Calculated properties

1. Nb4Pt in Fmmm, neutral Nb-on-Pt antisite, 35-atom cell: rev-vdW-DF2 density of states within about 0.4 eV of the Fermi level 0.978 states/eV per atom
2. hexagonal Hf₂ZrMo₃N₆ in P6̄2m, (101̄0) surface plane, thickness t = 8.8 Å: r2SCAN density of states within about 0.2 eV of the Fermi level 0.451 states/eV per atom
3. trigonal barium metatantalate (BaTa₂O₆) in P3̄1m, (112̄0) surface plane, thickness t = 8.0 Å: BEEF-vdW ionization potential 7.68 eV
4. rhombohedral In₄Ga₃As₆Sb in R3m, neutral Ga vacancy (VGa) (next to 3 As and 1 Sb), supercell size: 42 atoms, reference: pure elements: PBEsol formation energy 2.73 eV
5. trigonal Mg₃Pd₄In₂ in P3̄m1, Sn replacing In (SnIn), site fraction 1/8: HSE06 density of states within about 0.4 eV of the Fermi level 0.307 states/eV per atom
6. tetragonal TaMnIrRh in I4̄m2, neutral Mn vacancy (VMn), 32-site supercell: PBEsol density of states within about 0.4 eV of the Fermi level 0.847 states/eV per atom, spin polarisation near the Fermi level -3.53 %, largest spin moment on one atom 3.179 μB
7. orthorhombic CuAlSTe in Ama2: HSE06 formation energy -0.63 eV/atom
8. tetragonal MgGa₂SnAs₄ in I4̄2m: HSE06 volume 25.1 Å³/atom
9. orthorhombic NbRh in Pmma, Cu replacing Rh (CuRh) (site 1 of 2), site fraction 1/12: r2SCAN density of states within about 0.4 eV of the Fermi level 0.840 states/eV per atom
10. SrAl₂Te₄, (100) film, ~12 Å thick, indexed on the ordered crystal's axes, outermost Te replaced by Se: HSE06 calculated smallest direct gap 2.681 eV
11. Rh2O3(II)-type aluminium oxide, Te replacing Al (TeAl), site fraction 1/16: HSE12s calculated widest gap near the Fermi level 2.428 eV, calculated gap between filled and empty levels 1.989 eV, net spin moment of the cell 1 μB, largest spin moment on one atom 0.209 μB [experiment: undoped Al2O3 (α (corundum), R-3c): band gap = 9.0 eV (approximate value)]
12. Ba3Fe2InO9 in P-3m1: PBEsol+U density of states within about 0.4 eV of the Fermi level 0.475 states/eV per atom, spin polarisation near the Fermi level 22.79 %, largest spin moment on one atom 3.590 μB
13. tetragonal HfPd₄In₃ in I4/mmm, (100) surface plane, thickness t = 9.3 Å: SevenNet-0 (machine-learned potential) surface energy 0.81 J/m2
14. monoclinic ordered Mg₀.₅Hg₀.₅Te in C2/c, Al replacing Mg (AlMg), 25% Al doping: HSE06 calculated widest gap near the Fermi level 0.752 eV, calculated gap between filled and empty levels 0.000 eV
15. monoclinic Ag₂HgGeS₃Te in Cm, P replacing Te (PTe), site fraction 1/4: MACE-MPA-0 (machine-learned potential) substitution energy 0.60 eV
16. monoclinic Sr₂Cu₇AgAs₄ in Cc, far configuration: r2SCAN density of states within about 0.4 eV of the Fermi level 0.218 states/eV per atom, interaction energy of the pair (negative for attraction) 0.036 eV